DFT results

We ran DFT-HSE06 on a gold-on-molybdenum substitution in alpha-MoO3 in Pnma (remark: a further charge may be stable) and found that its highest stable charge is 1 e. When a regular O atom near the interface of amorphous SiO2 on rutile SnO2(101) (0.3 Å into the rutile SnO2 from interface 1, total charge +1, reaction: O-H → H on another O, sought towards the channel's middle) is calculated with r2SCAN + harmonic transition-state theory (remark: one path at one site in one model; the reactants have a lower arrangement; only H's modes are counted; no tunnelling; not checked against measurements), the kinetic isotope effect on the forward rate, hydrogen over deuterium (at 125 °C) is 3.8 and the kinetic isotope effect on the forward rate, hydrogen over deuterium (at 400 °C) is 2.4. When wurtzite Zn0.67Mg0.33O doped with Ce (4.17% of cation sites), charge-compensated by cation vacancies (4.17% of cation sites) (σ = 0, Zn28Mg16Ce2O48 SQS (one configuration), lowest path found for P reversal of 48 f.u., no constraint on the path) is calculated with HSE06 on r2SCAN+rVV10 geometries (remark: not checked against measurements), the switching barrier is 36.7 meV per formula unit. When CH3F adsorbed on the Co/Si termination of CoSi2(110) is calculated with detailed balance with unit sticking on optB88-vdW//rev-vdW-DF2 (remark: the same calculation in rev-vdW-DF2 missed its lab check on binding energies), the log10 of the desorption rate constant in s⁻¹ (200 °C) is 11.5, the log10 of the desorption rate constant in s⁻¹ (300 °C) is 11.9 and the log10 of the desorption rate constant in s⁻¹ (400 °C) is 12.2. We ran harmonic transition-state theory on optB88-vdW//rev-vdW-DF2 on the CH2NH2* → CH2* + NH2* step on the ScSi(010) slab with Sc and Si in its terminating layer (bulk axis order c < a < b) (remark: the same calculation in rev-vdW-DF2 missed its lab check on barriers) and found that its log10 of the forward rate constant in s⁻¹ (200 °C) is 2.5, its log10 of the forward rate constant in s⁻¹ (300 °C) is 4.5, its log10 of the forward rate constant in s⁻¹ (400 °C) is 5.9 and its log10 of the backward rate constant in s⁻¹ (300 °C, per site at unit coverages) is -2.1. When the aqueous cleavage of the Si-F bond of Si(OH)3-F by OH⁻ (6 further explicit waters, etchant at 1 mol/L, an alternative to the lowest path found, associative path) is calculated with PBE0-D3(BJ)/SMD//B3LYP-D4 (remark: this method missed its lab check), the Gibbs energy barrier at 25 °C (largest rise from the reactants or any minimum reached first) is 62.0 kJ/mol. We ran DFT-HSE06 on interstitial Ta in zinc-blende GaAs in F-43m (in its lowest form at each charge) and found that its transition level above the valence band top at a hydrostatic volume change of -1.5% (+2/+1) is 0.875 eV, its transition level above the valence band top at a hydrostatic volume change of +1.5% (+2/+1) is 0.909 eV, its transition level above the valence band top at -2% biaxial strain in the (001) plane in the most favourable orientation (+2/+1) is 0.738 eV, its transition level above the valence band top at +2% biaxial strain in the (001) plane in the most favourable orientation (+2/+1) is 0.746 eV, its transition level above the valence band top at -1% strain under uniaxial stress along [110] in the most favourable orientation (+2/+1) is 0.812 eV and its transition level above the valence band top at +1% strain under uniaxial stress along [110] in the most favourable orientation (+2/+1) is 0.853 eV. We ran r2SCAN-D4/SMD//B3LYP-D4 on Si-Si oxidation in the Si(SiH3)(OH)2-SiH3 silicon cluster model by H2O2(aq) (extra explicit H2O: 2, etchant: 1 mol/L, reaction type: multistep oxidation) (remark: this method missed its lab check; the change with temperature is unreliable) and found that its log10 of the Eyring rate per bond in s⁻¹ (80 °C, 1 mol/L of etchant) is 1.8. When N trapped at a vacancy of Hf in HfB2 in P6/mmm (N next to 2 B, including the vacancy's formation, N taken from N2 gas, removed Hf referred to the pure element) is calculated with PBEsol on rescaled r2SCAN geometries (remark: not checked against measurements), the solution energy (without zero-point energy) is 7.44 eV and the solution energy (with zero-point energy from r2SCAN) is 7.46 eV. We ran LAK on r2SCAN geometries on an O atom (bonded to 1 In, 1 Ga and 1 Zn; 3.24 Å from the defect) at interstitial H (charge -1; as H on metal; nearest metals Zn at 1.7 Å, Ga at 2.0 Å, Zn at 2.0 Å, Ga at 3.1 Å and Zn at 3.2 Å) in In-Ga-Zn oxide (amorphous, 2:1:2 metal atomic ratio) (remark: such values missed their lab check; a learned potential made the glass; usually not the lowest form at this charge) and found that its quadrupole coupling C_Q of ¹⁷O is 4.66 MHz. We ran DFT-r2SCAN on Cl-doped cubic SrTiO3 (Pm-3m) with 2.08% of the O sites substituted (1.0×10²¹ cm⁻³) (periodically repeated neutral dopants, lattice constants fixed at the undoped r2SCAN values, no SOC) (remark: not checked against measurements; forms that distort the whole host were lower) and found that its band velocity relative to the undoped band's (corrected for the array's band folding, at the Fermi surface) is 0.99, its spectral weight kept by the unfolded band (at the Fermi surface) is 95 %, its share of the band on Cl (at the Fermi surface) is 0.1 % and its share of the band on the replaced atom before doping (at the Fermi surface) is 0.0 %. We ran r2SCAN ΔSCF on r2SCAN+rVV10 geometries on a C atom (in C4H12NSi; bonded to 3 H and N; one of 2 alike) of the adsorbed product of the step O-H* + SiMe2(NMe2)2 → O-SiMe2(NMe2)* + HNMe2 on SiO2(101) (α-cristobalite, single SiOH: 4.9 nm⁻²) (areal coverage of 0.61 per square nanometer) (remark: not checked against measurements; the product may have lower forms) and found that its core-level C 1s binding-energy shift (relative to C bonded to 3 H and N in gaseous SiMe2(NMe2)2) is 0.22 eV.